## SrTiO3/LaAlO3 superlattice (perovskite structure, (001) orientation), alternating layers 1 and 1 cation planes thick, mechanically free
HSE06 on r²SCAN+rVV10 geometries results
remark: not checked against measurements
excess energy over a mechanical mixture of 0.5 perovskite SrTiO3 and 0.5 perovskite LaAlO3: 36.0 meV per formula unit